## bare Ru(0001), band of the symmetric stretch of H bonded to Ru and Si (mixed with the antisymmetric stretch of H bonded to Ru and Si; 2 modes per cell) at the reacting site before the step SiH3* → SiH2* + H* (earlier: SiH4 dissociates at its bond to H), 1.0 nm² cell
rev-vdW-DF2 results
remark: such values missed their lab check in r2SCAN+rVV10; other bonds also changed, which the equation doesn't show
harmonic band position averaged over modes with intensities as weights: 1736 1/cm

## clean Ir(111) surface, band of the C-C stretch of CH3 bonded to C (mixed with the antisymmetric deformation of CH3 bonded to C; one mode per cell) at the reacting site after the step Pt(MeCp)Me3 → Pt(MeCp)Me2* + Me*, cell area 1.0 nm²
rev-vdW-DF2 results
remark: such values missed their lab check in r2SCAN+rVV10; other bonds also changed, which the equation doesn't show; the product may have lower forms
harmonic normal-mode frequency: 1435 1/cm

## zinc-blende InP (F-43m), P on In's site next to P on In's site, charge +2, Cs symmetry, local vibrational mode: the 8th highest of 12 found about its light atoms, in a phonon gap
r2SCAN results
remark: its lab check passed, but had no case like this; the defect has a further local mode, which wasn't calculated; further local modes may be missing; may depend on the cell's size and k-points
mode frequency (harmonic): 227 1/cm

## α-cristobalite SiO2(101) with 4.9 single silanols per nm², band of the skeletal bend at CH bonded to two C and Hf (mixed with the bend of CH bonded to two C and Hf; skeletal bend at Hf bonded to 10 C, Cl and O; the higher in wavenumber of 2 such; 4 modes per cell) at the reacting site after the step O-H* + HfCp2Cl2 → O-Hf(C5H5)2Cl* + HCl, 1.6 nm² cell
r2SCAN+rVV10 results
remark: such values missed their lab check in r2SCAN+rVV10; the product may have lower forms
harmonic band position averaged over modes with intensities as weights: 860 1/cm

## otherwise clean Si(001)-2×1, with its top layer of Ge, band of the Ge-H stretch of GeH bonded to Ge and two Si (one mode per cell) at the reacting site after the step SiH2* → SiH* + H* (bridging neighbouring atoms of two dimers in one row (Ge and Ge)), cell area 2.4 nm²
rev-vdW-DF2 results
remark: the product may have lower forms
harmonic normal-mode frequency: 1966 1/cm

## clean p(2×2)-reconstructed Ge(100) surface with asymmetric dimers, band of the antisymmetric C-H stretch of CH3 bonded to C (7 modes per cell) at the reacting site after the step Hf(NEtMe)4 → Hf(NEtMe)3* + NEtMe*, cell area 1.3 nm²
PBEsol results
remark: another conformer than in r2SCAN+rVV10; the product may have lower forms
harmonic band position averaged over modes with intensities as weights: 3021 1/cm

## NH2/NH-terminated β-Si3N4(0001) (6.0 NH2 nm⁻², 6.0 NH nm⁻²), band of the wag of NH2 bonded to Hf and Si (one mode per cell) at the reacting site before the step N-Hf(NH2)(NEtMe)2* + NH3 → N-Hf(NH2)2(NEtMe)* + HNEtMe (earlier: Hf(NEtMe)4 binds at N-H and loses NEtMe as HNEtMe, then NH3 replaces the grafted group's NEtMe with NH2, releasing HNEtMe), cell area 1.5 nm²
rev-vdW-DF2 results
remark: such values missed their lab check in r2SCAN+rVV10
harmonic normal-mode frequency: 808 1/cm

## wurtzite AlN (P63mc), complex formed by gallium replacing aluminum and a nitrogen interstitial (Ga_Al–N_i), charge +3, C1 symmetry, local vibrational mode: the only one, mainly a stretch of N-N
r2SCAN results
remark: the structure may be metastable in r2SCAN
mode frequency (harmonic): 2147 1/cm
harmonic wavenumber after ¹⁴N → ¹⁵N isotopic substitution at the defect N atom: 2112 1/cm
harmonic wavenumber ν̃ with one nitrogen-14 atom 1.13 Å from the defect's nitrogen replaced by nitrogen-15: 2109 1/cm

## clean Rh(111) surface, band of the rock of CH3 bonded to O (2 modes per cell) at the reacting site before the step OMe* → O* + CH3* (earlier: OMe is adsorbed alone), cell area 1.0 nm²
r2SCAN+rVV10 results
remark: such values missed their lab check in r2SCAN+rVV10
harmonic band position averaged over modes with intensities as weights: 1153 1/cm
harmonic vibrational frequency upon H-to-D isotopic substitution: 898 1/cm

## hydroxylated monoclinic HfO2(-111), with 2.3 terminal OH and 2.3 bridging OH per nm², loss peak (mostly the O-H stretch of hydrogen-bonded OH bonded to two Hf) in the infrared difference spectrum (after less before, reacting groups only, field normal to the surface, 20 cm-1 line width) of the step O-H* + Si2Cl6 → O-Si(SiCl3)Cl2* + HCl (SiCl3 = trichlorosilyl), 1.3 nm² cell
r2SCAN+rVV10 results
remark: such values missed their lab check in r2SCAN+rVV10; the product may have lower forms
harmonic normal-mode frequency: 3110 1/cm

## 4H-SiC, complex formed by beryllium replacing silicon and fluorine in an interstitial position (Be_Si–F_i), 4H polytype, charge -1, C1 symmetry, local vibrational mode: the highest of 5, mainly a stretch of C-F
PBEsol at r2SCAN's lattice results
remark: may lie within the host's longitudinal optical band
mode frequency (harmonic): 974 1/cm

## HfZrO4 (Pc), C on O's site next to Sc on Hf's site, polar orthorhombic phase, Hf and Zr in alternate (001) planes, charge +2, at a 3-fold site of O, C1 symmetry, local vibrational mode: the 2nd highest of 2, mainly a stretch of O-C
r2SCAN results
remark: its lab check passed, but had no case like this
mode frequency (harmonic): 903 1/cm
harmonic LVM frequency (defect carbon as ¹³C instead of ¹²C): 881 1/cm
ω_harm (¹⁶O→¹⁸O, one O at 1.42 Å from defect C): 888 1/cm

## hydroxylated α-Al2O3(0001), with 15.3 bridging OH per nm², band of the O-H stretch of hydrogen-bonded OH bonded to two Al (2 modes per cell) at the reacting site before the step O-H* + HfBr4 → O-HfBr3* + HBr, 1.4 nm² cell
r2SCAN+rVV10 results
remark: such values missed their lab check in r2SCAN+rVV10
harmonic band position averaged over modes with intensities as weights: 3583 1/cm
harmonic vibrational frequency upon H-to-D isotopic substitution: 2608 1/cm

## clean W(110) surface, band of the skeletal bend at C bonded to two C, N and two W (mixed with the symmetric W-C stretch of C bonded to two C, N and two W; the 3rd highest in wavenumber of 3 such; one mode per cell) at the reacting site after the step aniline → NHPh* + H* (aniline dissociates at a bond to H), cell area 1.1 nm²
PBEsol results
remark: such values missed their lab check in r2SCAN+rVV10; the product may have lower forms
harmonic normal-mode frequency: 354 1/cm

## wurtzite GaN (P63mc), complex formed by tin replacing gallium and fluorine in an interstitial position (Sn_Ga–F_i), charge 0, Cs symmetry, local vibrational mode: the 5th highest of 6, in a phonon gap
r2SCAN results
remark: its lab check passed, but had no case like this
mode frequency (harmonic): 394 1/cm

## bare Mo(110), band of the up-and-down vibration of H bonded to three Mo (mixed with the in-plane vibration of H bonded to three Mo; one mode per cell) at the reacting site before the step C5H5* + H* → CpH (earlier: CpH dissociates at a bond to H), 1.1 nm² cell
rev-vdW-DF2 results
remark: such values missed their lab check in r2SCAN+rVV10
harmonic normal-mode frequency: 1136 1/cm

## amorphous InGaZnO4 with 6.9 OH/nm², band of the C-C stretch of CH3 bonded to C (one mode per cell) at the reacting site after the step O-H* + ZnEt2 → O-ZnEt* + C2H6, cell area 1.2 nm²
r2SCAN+rVV10 results
remark: such values missed their lab check in r2SCAN+rVV10; one small patch, and a learned potential made the glass; noisy force constants; the product may have lower forms
harmonic normal-mode frequency: 1016 1/cm
harmonic vibrational frequency upon H-to-D isotopic substitution: 887 1/cm

## cubic Y2O3 (Ia-3), Hf on Y's site next to Si on Y's site, charge -2, C1 symmetry, local vibrational mode: the only one found about its light atoms, mainly a stretch of O-Si
RPBE at r2SCAN's lattice results
remark: its lab check passed, but had no case like this
mode frequency (harmonic): 654 1/cm

## cubic Sc2O3 (Ia-3), Al on Sc's site next to a vacancy of Sc, charge 0, C1 symmetry, local vibrational mode: the highest of 2 found about its light atoms, mainly a stretch of O-O
PBEsol at r2SCAN's lattice results
remark: its lab check passed, but had no case like this
mode frequency (harmonic): 1116 1/cm

## zircon-type ZrSiO4, complex formed by aluminum replacing silicon and phosphorus replacing silicon (AlSi–PSi), charge 0, Cs symmetry, local vibrational mode: the only one
PBEsol at r2SCAN's lattice results
remark: its lab check passed, but had no case like this; may lie within the host's longitudinal optical band
mode frequency (harmonic): 1107 1/cm

## cubic diamond (C), complex formed by a carbon interstitial and a carbon interstitial (C_i–C_i), charge -1, C1 symmetry, local vibrational mode: the 2nd highest of 9 found about its light atoms
HSE06 at r2SCAN's lattice results
mode frequency (harmonic): 1847 1/cm